First-principles data

compound & space group & system & theory & remark & result \\
\hline
orthorhombic titanium disilicide & Cmcm, no. 63 & C49-type, a < c < b, tensile loading in the [010] direction, all other stress components zero & r2SCAN & - & transverse strain ε_[100] under an applied tensile strain of 26.2% -3.3 %; transverse strain ε_[100] under an applied tensile strain of 27.5% -3.5 % \\
zinc-blende Ge0.5Si0.5 & - & Cr_{i} defect, ordered approximant, q = +1 defect with 5 unpaired e⁻, 1E20 defects/cc, free-carrier scattering not included & HSE06 (partly with r2SCAN force constants) + T-matrix and Boltzmann transport & the same calculation in r2SCAN missed its lab check on dopants that give free carriers; leaves out scattering by the defect's spin or reorientation; the real, disordered material conducts heat much less well & average inverse phonon lifetime due to defects at 0.5 THz 0.0071 ns⁻¹; average inverse phonon lifetime due to defects at 1 THz 0.15 ns⁻¹; average inverse phonon lifetime due to defects at 1.5 THz 1.2 ns⁻¹; average inverse phonon lifetime due to defects at 2 THz 9.5 ns⁻¹; average inverse phonon lifetime due to defects at 3 THz 50 ns⁻¹; average inverse phonon lifetime due to defects at 4 THz 41 ns⁻¹ \\
O vacancy near the amorphous La2O3/amorphous HfO2 interface & - & a-La2O3 side, 5.7 Å from interface 1, site with 4 La nearest neighbors & TASK & one site in one model; a metastable level in HSE06; the glass itself may hold the carrier; the defect moves or rebonds away from this site; not converged with the cell's size; a lower structure may be missing; the same calculation in HSE06 missed its lab check & +2/0 CTL referenced to the VBM of amorphous La2O3 3.87 eV \\
a bilayer of WSSe (Se-W-S from the bottom) on WSSe (S-W-Se from the bottom) midway between AbA BcB and AbA CaC stacking & - & under a vertical pressure of 8 GPa, sites lettered from the bottom, anions in capitals & rev-vdW-DF2 & not checked against measurements; sensitive to the choice of valence shells & enthalpy relative to AbA BcB stacking 60.59 meV per unit cell; interlayer separation measured between the facing planes of atoms 2.816 Å \\
N substituting for O near the a-Al2O3/a-InGa3Zn2O8 interface & - & 1.8 Å from interface 1 in a-Al2O3, coordinated by 2 Al and 1 Ga & HSE06 & one site in one model; this method missed its lab check; includes rebonding & Franck–Condon (vertical) transition level from charge 0 to -1, above Ev of a-InGa3Zn2O8 3.78 eV; reorganization energy in the final charge state, q = 0 → -1 1.31 eV; Franck–Condon (vertical) transition level from charge -1 to 0, above Ev of a-InGa3Zn2O8 0.58 eV; reorganization energy in the final charge state, q = -1 → 0 1.88 eV; ΔQ between the relaxed geometries of charge states 0 and -1 5.2 amu^½ Å \\
free-standing (010) slab of nonpolar orthorhombic (Pbcn) ZrO2 with 6 cation layers & - & 2 adsorbed H2O per face per 26 Å² surface unit cell, indices based on a 5.0 × 5.6 × 5.2 Å unit cell & PBEsol on r2SCAN+rVV10 geometries & the same calculation in r2SCAN+rVV10 missed its lab check; the Pbcn crystal isn't quite a minimum; it may have no barrier to the lower form; only metastable & specific surface energy (mean of both faces, relative to the crystal and free H2O at 0 K) -0.14 J m-2 \\
PtF6* → PtF5* + F* on Pt(111) & - & - & optB88-vdW//rev-vdW-DF2 & the same calculation in rev-vdW-DF2 missed its lab check & activation energy from the adsorbed reactant 0.87 eV; energy of the activated complex relative to the reactant in the gas phase -2.56 eV \\
the aqueous oxidation of the Si-Si bond of SiF3-Si(SiH3)2GeH3 (a cluster model of SiGe) by H2O2 & - & 3 further explicit waters, etchant at 1 mol/L, multistep oxidation & ωB97M-V/C-PCM//B3LYP-D4 & this method missed its lab check & Gibbs free energy of the reactant complex relative to the separated reactants at 25 °C 29.9 kJ mol⁻¹; free energy of TS1 (Si–O formation with H transfer) relative to the isolated reactants at 25 °C 44.0 kJ mol⁻¹; G_rel of the intermediate (adduct, 25 °C, separated reactants as reference) 41.9 kJ mol⁻¹; ΔG(TS2) vs. separated reactants (Si–O formation, Si–Si and O–O scission, H transfer, 25 °C) 69.1 kJ mol⁻¹; ΔG of the product complex vs. separated reactants (25 °C) -475.4 kJ mol⁻¹ \\
amorphous In-Ga-Zn oxide (In:Ga:Zn = 5:1:6) & - & O atom (of a hydroxyl; neighbours In at 2.26 Å (which has 6 O), In at 2.37 Å (6 O), In at 2.39 Å (5 O); H at 0.973 Å; 0.97 Å from the defect) at interstitial H (charge -1; as a hydroxyl; nearest metals Zn at 2.6 Å, In at 2.7 Å, Ga at 2.8 Å, In at 2.9 Å and In at 2.9 Å) & LAK on r2SCAN geometries & such values missed their lab check; a learned potential made the glass; it may ionize in a larger cell; metals trap two of the electrons, and in HSE06 such forms are almost never as stable as charge +1 & C_Q (e²qQ/h) of ¹⁷O -5.83 MHz; asymmetry parameter η of the electric field gradient tensor 0.37 \\
amorphous In-Ga-Zn oxide (In:Ga:Zn = 3:2:1) & - & O atom (bonded to 2 In and 2 Ga; to 2 In and 1 Ga without the defect; 2.50 Å from the defect) at an O vacancy holding one H (charge -1; as H on metal; the missing O was bonded to 1 In, 1 Ga and 1 Zn; nearest metals In at 1.9 Å, Ga at 2.0 Å, Zn at 2.4 Å, In at 2.5 Å and Ga at 3.0 Å) & HSE06 on r2SCAN geometries & such values missed their lab check; a learned potential made the glass; it may ionize in a larger cell; metals trap two of the electrons, and in HSE06 such forms are almost never as stable as charge +1; includes a lasting rearrangement of the glass & C_Q (e²qQ/h) of ¹⁷O -1.88 MHz \\
a-InGaZnO (In:Ga:Zn = 3:1:1) & - & O atom (bonded to 4 In; 2.93 Å from the defect) at an O vacancy holding one H (charge +1; as H on metal; the missing O was bonded to 2 In, 1 Ga and 1 Zn; nearest metals Ga at 1.8 Å, Zn at 2.3 Å, In at 2.6 Å, In at 2.9 Å and In at 3.1 Å) & HSE06 on r2SCAN geometries & such values missed their lab check; a learned potential made the glass & C_Q (e²qQ/h) of ¹⁷O 1.95 MHz \\
amorphous In-Ga-Zn oxide (In:Ga:Zn = 1:3:2) & - & O atom (bonded to 2 In and 2 Ga; 2.93 Å from the defect) at interstitial H (charge +1; as a hydroxyl; nearest metals Ga at 2.5 Å, Ga at 2.5 Å, Ga at 3.3 Å, Zn at 3.4 Å and Ga at 3.5 Å) & r2SCAN & such values missed their lab check; a learned potential made the glass & C_Q (e²qQ/h) of ¹⁷O 0.91 MHz; asymmetry parameter η of the electric field gradient tensor 0.63 \\
Si vacancy with added 2 H near the interface of amorphous SiO2 on amorphous InGaZnO4 & - & 1.8 Å deep in a-SiO2, measured from interface 1 & HISS & one site in one model; shallow levels aren't counted; includes a wider rearrangement of the stack & q(EF = E_VBM), a-InGaZnO4 2 e; charge state of lowest formation energy at the conduction band minimum of amorphous InGaZnO4 -2 e \\
hexagonal molybdenum monocarbide & P-6m2, no. 187 & Au diffusing by the vacancy mechanism, substitutional on the Mo site, paired with a Mo vacancy, chemical potentials limited by the elemental phases or spontaneous vacancy formation, competing compounds neglected & RPBE on r2SCAN geometries & the same calculation in r2SCAN missed its lab check; diffusion in real samples may be far faster & Mo-rich activation energy for diffusion via equilibrium vacancies 8.06 eV; C-rich activation energy for diffusion via equilibrium vacancies 7.69 eV \\
polar Pca2₁ ZrO2 containing In on 6.25% of cation sites together with compensating O-site vacancies on 1.56% of O sites & - & epitaxially strained to the (111) plane of the polar phase at +2% biaxial strain, in its own lowest-energy orientation, single Zr30In2O63 SQS & r2SCAN+rVV10 & - & average AIM (Bader) charge of In 1.99 e; average AIM (Bader) charge of Zr 2.69 e; average AIM (Bader) charge of O -1.34 e \\
hexagonal rhenium & P63/mmc, no. 194 & O interstitial migration, at the highest-energy saddle point for 3D diffusion, O coordinated by 4 Re & r2SCAN & - & lower vibrational energy ħω of O perpendicular to the migration path (host atoms fixed) 72 meV; higher O vibrational frequency ħω normal to the jump path in a rigid host lattice 85 meV \\
InGaZnO4 & P2/m & W on In's site next to a vacancy of Ga, with its cations ordered, on the In site with 6 O neighbours at a mean 2.19 Å, net spin 2 μB at charge +2 and 1 μB at charge +1 & DD-r2SCAN & - & mass-weighted atomic displacement between the relaxed +2 and +1 charge states 3.61 amu^½ Å; maximum atomic displacement between charge states +2 and +1 0.25 Å \\
gaseous RhF6 & - & name: rhodium hexafluoride & binary-encounter-Bethe (BEB) theory on G0W0 levels//ωB97X-D3(BJ) & not checked against measurements & total ionisation cross section σ_ion for 200 eV electrons 10.8 Å²; total ionisation cross section σ_ion for 500 eV electrons 7.24 Å²; total ionisation cross section σ_ion for 1000 eV electrons 4.65 Å² \\
polar orthorhombic Pca21 phase of Hf0.5Zr0.5O2 with sulfur on 1.56% of the anion sites & - & unstressed, one Hf16Zr16O63S special quasi-random structure, single-domain, long axis labelled 1, positive 3 along the polarization relative to the fluorite parent phase & r2SCAN+rVV10 & not checked against measurements & piezoelectric coefficient e33 -1.58 C/m²; piezoelectric coefficient e31 -1.58 C/m²; piezoelectric coefficient e32 -1.67 C/m²; piezoelectric coefficient e15 -0.25 C/m²; piezoelectric coefficient e24 0.71 C/m² \\
free-standing (-111) slab of monoclinic (P21/c) HfO2 with 6 cation layers & - & with 2 H2O taken up on each face, doped with 2 N for O and 1 O vacancy per 44 Å² cell, dopants in the second cation layer & LDA on r2SCAN+rVV10 geometries & not checked against measurements & E_sol (NH3 in, H2O out) 3.186 eV per N \\
cubic ordered AlSb0.125As0.875 & F-43m, no. 216 & Ir_{Al} defect, site 16e of an ordered alloy, neighbours 3×As and 1×Sb, ⟨d⟩ = 2.49 Å & DD-RSH-CAM & - & dNN(Ir–As) at q = -1 2.40 Å; off-center distance of the Ir dopant, charge state -1 0.22 Å \\
cubic carbon & Fd-3m, no. 227 & interstitial helium atom at a 30° Shockley partial dislocation, Burgers vector 1/6⟨112⟩, line along ⟨110⟩, glide plane (111), core structure: glide set, with its core atoms paired along the line, one defect per 10.1 Å of line & HSE06 on r2SCAN geometries & the same calculation in r2SCAN missed its lab check in Si & binding energy to the dislocation in charge state 0 (positive = attractive) 3.41 eV \\
GaP (F-43m) at 6.25% Se occupancy of the P site (1.5×10²¹ Se atoms per cm³) & - & regularly spaced neutral dopants, constrained to the pristine r2SCAN cell, no SO coupling & LAK on r2SCAN geometries & not checked against measurements & rms electron–defect scattering matrix element of the dopant multiplied by supercell volume Ω, for q = 1.15 Å⁻¹ at 0.03 eV from the conduction band edge 82 eV Å³ \\
germanium & - & Pd_{Ge} defect, at the measured lattice, charge -2, atom: Ge with 1 Pd at 2.37 Å and 3 Ge at 2.42 to 2.49 Å, 2.4 Å from the defect & HSE06 ΔSCF on r2SCAN geometries & such values missed their lab check; the ground state's spin is unsure; one k-point can split like atoms by about 0.3 eV & EB(Ge 2p) − EB(Ge 2p, perfect crystal) -0.72 eV \\